wurtzite aluminum nitride (P6₃mc), Sn dopant on an Al site (Sn_Al), site fraction 1/24; MACE-MPA-0 (machine-learned potential); substitution energy 3.85 eV
Pt₂Bi₃Sb (R3̄), Cd dopant on a Sb site (Cd_Sb), site fraction 1/4; PBE (remark: doubtful: it includes the strain energy of another functional's geometry); substitution energy 0.97 eV
SnWS₃Se (P3m1), As dopant on a Se site (As_Se), -1% (0001) epitaxial strain, dopant fraction 1/4; LDA (remark: doubtful: it includes the strain energy of another functional's geometry); substitution energy 1.26 eV
tetragonal lanthanum oxychloride (P4/nmm), N dopant on an O site (N_O), site fraction 1/8; PBE; substitution energy 5.73 eV
InAlS₃ (R3̄), Sn dopant on an Al site (Sn_Al), site fraction 1/6; PBEsol; substitution energy 2.46 eV
InGa₄Sb₅ (Cm), Hg dopant on a Ga site (Hg_Ga) (site 3 of 4), site fraction 1/12; SCAN (remark: doubtful: it includes the strain energy of another functional's geometry); substitution energy 0.45 eV
zinc blende indium(III) arsenide, P dopant on an As site (P_As), site fraction 1/16; MACE-MPA-0 (machine-learned potential); substitution energy 0.02 eV
C15 YIr₂, Hf dopant on an Y site (Hf_Y), site fraction 1/8; PBEsol; substitution energy 0.53 eV